DFT results

r2SCAN+D3(BJ) predicts that S5 Se1 Sn3 (P3m1, #156) (-0.75% (0001) biaxial strain) has a direction-averaged hole mass m$_h$ (harmonic mean) of 0.554 m_0. mBJ predicts that Ni1 P1 Sc1 (F$\bar{4}$3m, #216) has a direction-averaged hole mass m$_h$ (harmonic mean) of 0.305 m_0. r2SCAN predicts that wurtzite CdS (P6$_3$mc, #186) (shear strain of +4.5% between the [11$\bar{2}$0] and [0001] directions) has a direction-averaged hole mass m$_h$ (harmonic mean) of 0.416 m_0, a strain-induced change in total energy of 2.367 meV atom⁻¹ and a shear stress τ of 0.664 GPa. Experimentally, unstrained CdS (wurtzite, P63mc) has a hole mass of 0.8 m_e. PBE gives ordered Mg$_{0.8}$Cd$_{0.2}$S (I$\bar{4}$m2, #119) a direction-averaged hole mass m$_h$ (harmonic mean) of 0.771 m_0. mBJ predicts that ordered Cd$_{0.2}$Zn$_{0.8}$S (P3m1, #156) (+2% equibiaxial strain in (0001), other strain components zero) has a direction-averaged hole mass m$_h$ (harmonic mean) of 0.928 m_0. PBE+D3(BJ) gives ordered W$_{0.5}$Mo$_{0.5}$S$_2$ (P$\bar{6}$m2, #187) (+1.5% (0001) biaxial strain) a direction-averaged hole mass m$_h$ (harmonic mean) of 0.620 m_0, a strain-induced change in total energy of 6.650 meV atom⁻¹ and an average of the two in-plane principal stresses (tension taken as positive) of 4.171 GPa. PBE gives ordered Ge$_{0.125}$Si$_{0.875}$ (P$\bar{4}$m2, #115) (-3% (001) biaxial strain) (remark: doubtful: the gap is so narrow that the bands may be inverted) a direction-averaged hole mass m$_h$ (harmonic mean) of 0.198 m_0. GLLB-SC gives Mo3 S3 Se5 W1 (P3m1, #156) a direction-averaged hole mass m$_h$ (harmonic mean) of 0.988 m_0.